DFT results

rev-vdW-DF2 gives trigonal SnSi2 (P3m1) (on the lattice of GeSi2) a density of states N(E) averaged over approximately E_F ± 0.4 eV of 0.088 states/eV per atom.